First-principles data

crystal  space group  method  remark  lowest zone-center optical phonon frequency (negative if imaginary) [cm-1]
HfWTi₂O₈  Pmmm  PET-OMat-S (machine-learned potential)  -  -352.4
MnSe  P6₃/mmc  DFT (PBEsol)  not the ground state  141.4